F- and NH-containing amorphous Si3N4 after atomic rearrangement, recoil ejection of Si from the surface, Si bonded to 4 N atoms of the slab and 1.73 Å lower than the highest atom, initial velocity along the outward normal, 1.16 nm² supercell, T = 0 K | r²SCAN molecular dynamics (remark: not checked against measurements; it probably has to squeeze past another atom; a learned potential made the glass; from the kinematics of one elastic head-on hit from behind, so not a sputtering threshold) | minimum He ion energy needed to transfer the threshold recoil energy 41.1 eV | minimum Ne ion energy needed to transfer the threshold recoil energy 18.5 eV | minimum Ar ion energy needed to transfer the threshold recoil energy 18.5 eV | minimum Kr ion energy needed to transfer the threshold recoil energy 23.9 eV | minimum Xe ion energy needed to transfer the threshold recoil energy 30.9 eV | min. e-beam energy for threshold recoil 193 keV
GaN(10-10) surface without adsorbates, recoil ejection of Ga from the surface, Ga bonded to 3 N atoms of the slab and 0.26 Å lower than the highest atom, initial velocity along the outward normal, 0.99 nm² supercell, T = 0 K | r²SCAN molecular dynamics (remark: not checked against measurements; from the kinematics of one elastic head-on hit from behind, so not a sputtering threshold) | minimum He ion energy needed to transfer the threshold recoil energy 49.5 eV | minimum Ne ion energy needed to transfer the threshold recoil energy 14.6 eV | minimum Ar ion energy needed to transfer the threshold recoil energy 11.0 eV | minimum Kr ion energy needed to transfer the threshold recoil energy 10.2 eV | minimum Xe ion energy needed to transfer the threshold recoil energy 11.2 eV | min. e-beam energy for threshold recoil 258 keV
4H-SiC(0001) with each top-layer Si atom saturated by one H, recoil ejection of C from the surface, C bonded to 4 Si atoms of the slab and 2.10 Å lower than the highest atom, initial velocity along the outward normal, 0.98 nm² supercell, T = 0 K | r²SCAN molecular dynamics (remark: not checked against measurements; from the kinematics of one elastic head-on hit from behind, so not a sputtering threshold) | minimum He ion energy needed to transfer the threshold recoil energy 25.7 eV | minimum Ne ion energy needed to transfer the threshold recoil energy 20.6 eV | minimum Ar ion energy needed to transfer the threshold recoil energy 27.1 eV | minimum Kr ion energy needed to transfer the threshold recoil energy 43.9 eV | minimum Xe ion energy needed to transfer the threshold recoil energy 62.7 eV | min. e-beam energy for threshold recoil 96.4 keV
initially clean Si(100)-p(2×2) (asymmetric dimers) with 3.4 H/nm² added, recoil ejection of H from the surface, outward normal impulse on an outermost hydrogen atom bound to 1 surface silicon atom, 1.18 nm² simulation cell at 0 K | r²SCAN molecular dynamics (remark: this method missed its lab check on differences between elements' cohesive energies; from the kinematics of one elastic head-on hit from behind, so not a sputtering threshold) | minimum He ion energy needed to transfer the threshold recoil energy 5.61 eV | minimum Ne ion energy needed to transfer the threshold recoil energy 19.9 eV | minimum Ar ion energy needed to transfer the threshold recoil energy 37.5 eV | minimum Kr ion energy needed to transfer the threshold recoil energy 76.7 eV | minimum Xe ion energy needed to transfer the threshold recoil energy 119 eV | min. e-beam energy for threshold recoil 1.65 keV
fluorinated α-Al2O3(0001), with 15.3 bridging F per nm², then modified (O replaced by 2 F: 0.7 per nm²), recoil ejection of O from the surface, O bonded to 3 Al atoms of the slab and 4.54 Å lower than the highest atom, initial velocity along the outward normal, 1.37 nm² supercell, T = 0 K | r²SCAN molecular dynamics (remark: not checked against measurements; it probably has to squeeze past another atom; from the kinematics of one elastic head-on hit from behind, so not a sputtering threshold) | minimum He ion energy needed to transfer the threshold recoil energy 38.1 eV | minimum Ne ion energy needed to transfer the threshold recoil energy 24.7 eV | minimum Ar ion energy needed to transfer the threshold recoil energy 29.9 eV | minimum Kr ion energy needed to transfer the threshold recoil energy 45.4 eV | minimum Xe ion energy needed to transfer the threshold recoil energy 63.1 eV | min. e-beam energy for threshold recoil 155 keV
Si0.5Ge0.5(100)-(2×1), with one H on each dimer atom, then modified (H replaced by F: 6.5 per nm²), recoil ejection of F from the surface, kick along the outward normal to the F atom, which has 1 F-Si bond to the surface and is outermost, 1.22 nm² cell at 0 K | r²SCAN molecular dynamics (remark: not checked against measurements; may be off, as the trajectory didn't conserve energy well; from the kinematics of one elastic head-on hit from behind, so not a sputtering threshold) | minimum He ion energy needed to transfer the threshold recoil energy 8.17 eV | minimum Ne ion energy needed to transfer the threshold recoil energy 4.70 eV | minimum Ar ion energy needed to transfer the threshold recoil energy 5.37 eV | minimum Kr ion energy needed to transfer the threshold recoil energy 7.79 eV | minimum Xe ion energy needed to transfer the threshold recoil energy 10.6 eV | min. e-beam energy for threshold recoil 39.2 keV
initially adsorbate-free Mo(100) slab with S added at an areal density of 15.2 nm⁻², recoil ejection of S from the surface, outermost surface S, 3-fold coordinated to Mo, kicked straight out along the normal, lateral cell area 0.79 nm², 0 K | r²SCAN molecular dynamics (remark: this method missed its lab check on differences between elements' cohesive energies; from the kinematics of one elastic head-on hit from behind, so not a sputtering threshold) | minimum He ion energy needed to transfer the threshold recoil energy 15.7 eV | minimum Ne ion energy needed to transfer the threshold recoil energy 6.54 eV | minimum Ar ion energy needed to transfer the threshold recoil energy 6.27 eV | minimum Kr ion energy needed to transfer the threshold recoil energy 7.74 eV | minimum Xe ion energy needed to transfer the threshold recoil energy 9.82 eV | min. e-beam energy for threshold recoil 83.7 keV